{"formula": "monoclinic BiTeSe₄", "sg": "P2/m", "xc": "r2SCAN+rVV10", "average Bader volume of Bi [Å3]": 22.6, "average Bader volume of Te [Å3]": 22.0, "average Bader volume of Se [Å3]": 30.3}
{"formula": "rhombohedral TlCo₂CrCl₈", "sg": "R-3", "xc": "r2SCAN+U+rVV10", "nearest-neighbour bond length d(Co–Cl) [Å]": 2.21, "nearest-neighbour bond length d(Cr–Cl) [Å]": 2.35, "nearest-neighbour bond length d(Tl–Cl) [Å]": 3.52}
{"formula": "trigonal BaAu₈Bi₃", "sg": "P3m1", "xc": "r2SCAN", "CIE L*": 82, "a* coordinate in CIELAB color space": 1, "b* value": 2, "CIE 1976 a,b chroma": 2}
{"formula": "orthorhombic SrTbAuTe₃", "sg": "Cmcm", "xc": "r2SCAN+rVV10 shifted to the HSE06 gap", "n(0)": 3.03, "electronic dielectric constant": 9.17, "index of refraction at 589 nm": 3.51, "long-wavelength refractive-index anisotropy": 0.039, "589 nm birefringence": 0.115, "direct absorption onset at α = 1 μm⁻¹ [eV]": 1.55}
{"formula": "orthorhombic Sr₂UO₄", "sg": "Pbam", "xc": "r2SCAN+U", "principal EFG component V_zz at the Sr site [×10²¹ V/m²]": -4.72, "Sr-site field-gradient asymmetry parameter": 0.44, "Sr quadrupolar coupling magnitude [MHz]": 34.8, "maximum strontium nuclear quadrupole resonance (NQR) frequency [MHz]": 5.71}
{"formula": "C5H5NICl", "sg": "P-1", "xc": "HSE06", "calculated minimum direct energy gap [eV]": 2.47, "calculated band-gap energy (incl. SOC) [eV]": 2.25, "calculated direct gap E_g,dir with spin-orbit coupling included [eV]": 2.25}
{"formula": "Cu2MnF8", "sg": "I-42m", "xc": "r2SCAN+U", "density-of-states mass of conduction electrons [m0]": 10, "effective density of states at the conduction band edge at 300 K [cm⁻³]": 8.2e+20, "energy of the next same-spin conduction band above the lowest conduction band [eV]": 0.04, "effective mass (holes) [m0]": 1.8, "hole DOS effective mass [m0]": 2.2, "effective valence band density of states (300 K) [cm⁻³]": 8.1e+19}
{"formula": "YU3P4", "sg": "Cmmm", "xc": "r2SCAN", "bare Drude plasma energy [eV]": 3.01, "minimum unscreened plasma energy over polarizations [eV]": 2.79, "lowest bulk plasmon energy [eV]": 16.98, "solar absorptivity of the opaque material [%]": 61, "light transmittance τ_v of a 10 nm layer [%]": 45, "hyperbolic window width [eV]": 0.00}
{"formula": "cubic Cs₂LiCr(CN)₆", "sg": "Fm-3m", "xc": "r2SCAN", "N 2p PDOS per atom integrated over occupied states": 3.6, "occupied N 2p band center relative to the valence band maximum [eV]": -2.39}
{"formula": "triclinic MgMn₄O₈", "sg": "P-1", "xc": "r2SCAN+U", "density-of-states mass of conduction electrons [m0]": 4.8, "effective density of states at the conduction band edge at 300 K [cm⁻³]": 2.6e+20, "energy of the next same-spin conduction band above the lowest conduction band [eV]": 0.23, "effective mass (holes) [m0]": 3.0, "hole DOS effective mass [m0]": 5.5, "effective valence band density of states (300 K) [cm⁻³]": 3.3e+20}
{"formula": "Pt2Zn", "sg": "C2/m", "xc": "r2SCAN", "CIE L*": 81, "a* coordinate in CIELAB color space": -1, "b* value": 0.00, "CIE 1976 a,b chroma": 1}
{"formula": "cubic NiGaSn", "sg": "F-43m", "xc": "r2SCAN", "enthalpy of formation [eV/atom]": -0.24}
{"formula": "tetragonal Nb₂Co₂Ir", "sg": "P4/mbm", "xc": "r2SCAN", "average Nb Bader charge [e]": 1.31, "average Co Bader charge [e]": -0.69, "average Ir Bader charge [e]": -1.23}
{"formula": "tetragonal Mn₂Rh₉Zn", "sg": "P4/mmm", "xc": "r2SCAN", "average Mn Bader charge [e]": 0.92, "average Rh Bader charge [e]": -0.26, "average Zn Bader charge [e]": 0.54}
{"formula": "trigonal BaMgAu₂Al₂", "sg": "P-3m1", "xc": "r2SCAN", "incompressibility [GPa]": 65}
{"formula": "CsCl-type ScSb", "xc": "r2SCAN", "ε″ (interband, 0.5 eV)": 70, "ε″ (interband, 0.75 eV)": 24, "ε″ (interband, 1 eV)": 11, "ε″ (interband, 1.25 eV)": 9.3, "ε″ (interband, 1.5 eV)": 15, "ε″ (interband, 2 eV)": 18}
{"formula": "TiCuGa", "sg": "P-6m2", "xc": "r2SCAN", "Ga 4p PDOS per atom integrated over occupied states": 2.7, "mean energy of the filled gallium 4p states measured from the Fermi level [eV]": -3.09}
{"formula": "orthorhombic HfFeB₄", "sg": "Cmmm", "xc": "r2SCAN", "unscreened plasma frequency [eV]": 2.24, "root mean square (RMS) electron velocity on the Fermi surface [×10⁵ m/s]": 2.74, "ρλ [×10⁻¹⁶ Ω m²]": 28.7, "minimum unscreened plasma frequency [eV]": 2.07, "Drude plasma energy (maximum over directions) [eV]": 2.44, "ρλ product along the best axis [×10⁻¹⁶ Ω m²]": 23.7}
{"formula": "rhombohedral SrPd₂Pt", "sg": "R-3m", "xc": "r2SCAN", "hyperbolic window width [eV]": 0.00, "absorptive part ε_2 of the interband dielectric function averaged from 800 to 2500 nm": 40}
{"formula": "triclinic C₈H₈Ag₂N₆O₁₁Zn", "sg": "P-1", "xc": "r2SCAN+rVV10 shifted to the HSE06 gap", "direct absorption onset at α = 1 μm⁻¹ [eV]": 4.10, "calculated absorption onset relative to the band gap [eV]": 0.30, "direct absorption onset at α = 10 μm⁻¹ [eV]": 5.25, "direct contribution to the absorption coefficient at 589 nm [per μm]": 0.00, "ideal solar conversion efficiency of a 0.5 micron thick PV cell without phonon-assisted absorption [%]": 0.0}
{"formula": "orthorhombic Y₂Rh₅Sb₃", "sg": "Cmc2₁", "xc": "r2SCAN", "Sb 5p PDOS per atom integrated over occupied states": 3.3, "mean energy of the filled antimony 5p states measured from the Fermi level [eV]": -4.20}
{"formula": "rhombohedral Li₃Pd₃Al₂", "sg": "R3m", "xc": "r2SCAN", "nearest-neighbour bond length d(Pd–Al) [Å]": 2.56, "Li–Li nearest-neighbor distance [Å]": 2.59, "nearest-neighbour bond length d(Li–Pd) [Å]": 2.60}
{"formula": "Rb3Ce2AcS6", "sg": "C2/m", "xc": "r2SCAN+rVV10", "net magnetization [μB per atom]": 0.00}
{"formula": "trigonal CuSbTeO₆", "sg": "P-31c", "xc": "r2SCAN", "net magnetization [μB per atom]": 0.01}
{"formula": "Sr2Pt7Al12", "sg": "P-6", "xc": "r2SCAN", "nearest-neighbour bond length d(Pt–Al) [Å]": 2.50, "nearest-neighbour bond length d(Sr–Pt) [Å]": 3.23, "nearest-neighbour bond length d(Sr–Al) [Å]": 3.24}
{"formula": "hexagonal ScCu₂Ga", "sg": "P6₃/mmc", "xc": "r2SCAN", "Ga 4p PDOS per atom integrated over occupied states": 2.9, "mean energy of the filled gallium 4p states measured from the Fermi level [eV]": -2.97}
{"formula": "monoclinic Rb₃K₂AgF₆", "sg": "C2/m", "xc": "r2SCAN + spin-orbit coupling", "SOC-induced valence-band spin splitting [meV]": 0.00, "spin-splitting parameter α of the valence band [eV Å]": 0.00, "spin-orbit-induced spin splitting in the conduction band [meV]": 0.00, "k-linear conduction-band spin-splitting coefficient [eV Å]": 0.00}
{"formula": "Y4MgAg2Zn", "sg": "R-3m", "xc": "r2SCAN", "shear modulus G [GPa]": 24.0, "Young's modulus E [GPa]": 63.6, "ν": 0.33, "crystallographic density D_x [g/cm3]": 5.61, "hydrostatic bulk modulus [GPa]": 61.2, "A_U": 0.45}
{"formula": "monoclinic SrCaMnTiO₆", "sg": "P2₁", "xc": "r2SCAN+U", "principal EFG component V_zz at the Ti site [×10²¹ V/m²]": 0.199, "Ti-site field-gradient asymmetry parameter": 0.46, "Ti quadrupolar coupling magnitude [MHz]": 1.19, "maximum titanium nuclear quadrupole resonance (NQR) frequency [MHz]": 0.249}
{"formula": "monoclinic Ba₂Sc₂(B₂O₅)(BO₃)₂", "sg": "C2/c", "xc": "r2SCAN", "energy separation ΔE to the next valence band [eV]": 0.00}
{"formula": "FrLiMnSe2", "sg": "I-4m2", "xc": "r2SCAN+rVV10", "Mn 3d PDOS per atom integrated over occupied states": 5.4, "occupied Mn 3d band center relative to the valence band maximum [eV]": -2.44, "Se 4p PDOS per atom integrated over occupied states": 5.2, "occupied Se 4p band center relative to the valence band maximum [eV]": -1.98}
{"formula": "hexagonal TbRu₃B₂", "sg": "P6/mmm", "xc": "r2SCAN", "unscreened plasma frequency [eV]": 4.51, "root mean square (RMS) electron velocity on the Fermi surface [×10⁵ m/s]": 4.18, "ρλ [×10⁻¹⁶ Ω m²]": 11.2, "minimum unscreened plasma frequency [eV]": 4.00, "Drude plasma energy (maximum over directions) [eV]": 5.39, "ρλ product along the best axis [×10⁻¹⁶ Ω m²]": 8.90}